Computed values

ScZrS(1 0 0) surface in P4/nmm, 7.2 Å film / SG4 / workfunction 3.27 eV
SnCdHg2Se4 in I-42m / HLE16 / average electron effective mass 0.38 m₀